Calculated properties

We ran LAK on r2SCAN geometries on a Zn atom (bonded to 4 O; 2.87 Å from the defect) at an O vacancy holding two H (charge 0; as two H on metals; the missing O was bonded to 2 In, 1 Ga and 1 Zn; nearest metals Ga at 1.7 Å, Zn at 2.0 Å, In at 2.2 Å, In at 2.6 Å and Zn at 3.3 Å) in amorphous phase of InGaZnO4 (3 K/ps quench) (remark: such values missed their lab check; a learned potential made the glass) and found that its quadrupole coupling C_Q of ⁶⁷Zn is 17.7 MHz.
When C on Si's site next to interstitial H in α-quartz SiO2 [P3221] (charge +1, C1 symmetry, local vibrational mode: the 6th highest of 6, mostly of atoms other than the defect's H and C, in a phonon gap) is calculated with DFT (r2SCAN) (remark: its lab check passed, but had no case like this), the harmonic wavenumber is 930 cm-1.